Computed values

r2SCAN predicts that AgAl3 (Pmmn, #59) has an elastic constant (C44) of 52.4 GPa, an elastic constant (C55) of 59.9 GPa and an elastic constant (C66) of 46.0 GPa. r2SCAN predicts that Sc4COS2 (P2/m, #10) has an elastic constant (C44) of 105 GPa, an elastic constant (C55) of 103 GPa, an elastic constant (C66) of 89.3 GPa, an elastic constant (C15) of -14.1 GPa, an elastic constant (C25) of 11.0 GPa and an elastic constant (C35) of -0.4 GPa.